First-principles data

With HSE06, we obtain for HfV3C4 in Pm-3m a bulk modulus B_0 of 303 GPa. Calculations on Mn1 Mo2 Ti3 in R-3m with PBEsol yield a bulk modulus B_0 of 181 GPa. With PBEsol, we obtain for CuTi2Sb2P in Cm a bulk modulus B_0 of 115 GPa. Calculations on Al2 Bi1 Sb1 in I-42d with r2SCAN yield a bulk modulus B_0 of 50 GPa. With rVV10, we obtain for In3Ga3SeS2Te3 in P1 a bulk modulus B_0 of 24 GPa. Calculations on Cu2 La2 Sn1 in Immm with PET-OMat-S (machine-learned potential) yield a bulk modulus B_0 of 58 GPa. With SevenNet-0 (machine-learned potential), we obtain for Be1 P2 Si1 in Pna21 a bulk modulus B_0 of 88 GPa. With PBEsol, we obtain for AgBS2 in I-42d a bulk modulus B_0 of 106 GPa. Calculations on V4SnC2Se in P-6m2 with PET-MAD-S 1.6 (machine-learned potential) yield a bulk modulus B_0 of 153 GPa. With MACE-MPA-0 (machine-learned potential), we obtain for Cu1 Ir1 Ni1 in P3m1 a bulk modulus B_0 of 222 GPa. Calculations on In1 Na1 S2 in P-3m1 with PET-OMat-S (machine-learned potential) yield a bulk modulus B_0 of 44 GPa. Calculations on Sc2 Se4 Sn1 in R-3m with rVV10 yield a bulk modulus B_0 of 39 GPa. With HSE06, we obtain for Ni1 Pd1 Ti4 in P4/mmm a bulk modulus B_0 of 156 GPa. With PET-OMAD-S (machine-learned potential), we obtain for Be1 S3 Zn2 in Imm2 a bulk modulus B_0 of 81 GPa. Calculations on LaCu2GeSi in I4mm with HISS yield a bulk modulus B_0 of 106 GPa. With PBEsol, we obtain for Al1 Nb1 O4 in F-43m a bulk modulus B_0 of 96 GPa. Calculations on Al1 Ga1 N1 Sb1 in Pmn21 with r2SCAN (remark: doubtful: it relaxed to a cell whose proportions differ from the given one's by over 8%) yield a bulk modulus B_0 of 38 GPa. With HSE06, we obtain for Ta4CN in P-3m1 a bulk modulus B_0 of 288 GPa. Calculations on O4 Si1 Sr2 in I4/mmm with rigid-ion Morse (force field) yield a bulk modulus B_0 of 132 GPa. Calculations on In2 Mn3 Ti6 Tl1 in Cmmm with MACE-MPA-0 (machine-learned potential) (remark: doubtful: it relaxed to a cell whose proportions differ from the given one's by over 8%) yield a bulk modulus B_0 of 96 GPa. With PBEsol, we obtain for TaNi6Cu in P-6m2 a bulk modulus B_0 of 228 GPa. Calculations on Ag3 In1 La2 in Cm with PBEsol yield a bulk modulus B_0 of 65 GPa. Calculations on Na4Cd2S2TeSe in Cm with PBEsol yield a bulk modulus B_0 of 29 GPa. Calculations on BeCd4S5 in I-4 with PBEsol yield a bulk modulus B_0 of 67 GPa.